## 4H-silicon carbide, chlorine dopant on a carbon site adjacent to a vanadium dopant on a silicon site, in the hh configuration (C on h, Si on h), M = 2 μB (q = 0) and 3 μB (q = -1), metastable structure at q = 0
r2SCAN results
remark: the spin is unsure; depends on the cell's size
offset ΔQ of the potential energy curve minima for charge states 0 and -1: 0.99 amu^½ Å
maximum atomic displacement between charge states 0 and -1: 0.14 Å

## diamond cubic Si (space group Fd-3m), In on Si's site next to Se on Si's site, net spin 0 μB at charge +1 and 1 μB at charge 0
r2SCAN results
offset ΔQ of the potential energy curve minima for charge states +1 and 0: 1.22 amu^½ Å
maximum atomic displacement between charge states +1 and 0: 0.08 Å

## α-alumina, oxygen divacancy (V_O–V_O), total magnetization (μB): 1 for q = -1, 0 for q = -2
DD-r2SCAN results
offset ΔQ of the potential energy curve minima for charge states -1 and -2: 2.11 amu^½ Å
maximum atomic displacement between charge states -1 and -2: 0.25 Å

## wurtzite GaN (space group P63mc), Al on Ga's site next to Zn on Ga's site, net spin 1 μB at charge 0 and 0 μB at charge -1
HSE06 results
offset ΔQ of the potential energy curve minima for charge states 0 and -1: 1.68 amu^½ Å
maximum atomic displacement between charge states 0 and -1: 0.15 Å